First-principles data

Within SevenNet-l3i5 (machine-learned potential), Au6SbAsS6 (R3) is found to have a formation energy from the elements of -0.09 eV/atom.
Within r2SCAN meta-GGA, Ge substituting for Al (site 2 of 2) in D022 NbAl3 (I4/mmm) (1 in 27) (remark: doubtful: it includes the strain energy of another functional's geometry) is found to have a ΔE$_{sub}$ of 0.66 eV.
Y substituting for Ba (site 2 of 2) in Ba3P4 (Cc) (1 in 12) was studied in PET-MAD-S 1.6 (machine-learned potential), where its ΔE$_{sub}$ equals 0.31 eV.
Within r2SCAN meta-GGA, C14 W$_2$Ni$_3$Si is found to have a N(E) within ~0.4 eV of E$_F$ of 0.851 states/eV per atom.
Within HSE06@PBE, the point defect Zr$_\text{Hf}$ in tetragonal HfSiO$_4$ (I4$_1$/amd) (on 1 of 6 sublattice sites) is found to have a theoretical largest energy gap near the Fermi level of 6.845 eV and a theoretical energy of the lowest unoccupied state relative to the highest occupied state of 6.845 eV. When undoped HfSiO4 (amorphous) is measured, the band gap is 6.0 eV.
Within r2SCAN meta-GGA, a neutral Ru vacancy in YRu3B2 (P6/mmm) (36-atom cell, from the pure elements) (remark: doubtful: it includes the strain energy of another functional's geometry) is found to have a defect formation enthalpy ΔH$_f$ of 2.38 eV.
Within DFT (PBEsol), orthorhombic Ti$_2$Mo$_2$CN$_3$ (Imm2) is found to have a N(E) within ~0.2 eV of E$_F$ of 0.358 states/eV per atom.
The point defect V$_\text{Mo}^{0}$ (next to 2 S, 1 Se and 3 Te) in a sheet of ordered MoSe$_{0.25}$S$_{0.75}$Te (36-atom host supercell) was studied in HSE06 hybrid DFT (remark: doubtful), where its theoretical largest energy gap near the Fermi level equals 0.491 eV.
Within DFT (PBE), tetragonal ordered Cs$_{0.5}$Li$_{0.5}$Br$_{0.25}$Cl$_{0.75}$ (P-4m2) (remark: doubtful) is found to have a direction-averaged hole mass m$_h$ (harmonic mean) of 1.040 m0.
Within r2SCAN meta-GGA, the (100) surface of SrAl4 (I4/mmm) (8.8 Å film) is found to have a N(E) within ~0.2 eV of E$_F$ of 0.383 states/eV per atom.
Within r2SCAN meta-GGA, a (11-20) slab of rhombohedral Si$_4$C (R3m) (film 3.5 angstroms in thickness) is found to have an E$_{surf}$ of 0.71 J/m^2.
Within DFT (PBEsol), a (100) slab of B31 RhGe (film 5.7 angstroms in thickness) (remark: doubtful) is found to have a WF of 4.85 eV.
Within r2SCAN meta-GGA, a (10-10)-oriented slab of Ti (thickness ~13 Å, Al replacing the outermost Ti atoms) is found to have a N(E) within ~0.2 eV of E$_F$ of 0.856 states/eV per atom.
A sheet of ZrSnS4 (P2/m) (1 layer) was studied in HSE06 hybrid DFT, where its theoretical smallest valence-to-conduction band gap at the same k-point equals 1.837 eV.
Within vdW-DF-C09, a (010) slab of orthorhombic ordered Hf$_{0.5}$ZrTi$_{0.5}$N (Amm2) (film 3.8 angstroms in thickness) is found to have a WF of 2.99 eV.
A (110) slab of tetragonal Ni$_2$MnFe (P4/mmm) (film 3.7 angstroms in thickness) was studied in DFT-LDA (remark: doubtful: it includes the strain energy of another functional's geometry), where its E$_{surf}$ equals 2.84 J/m^2.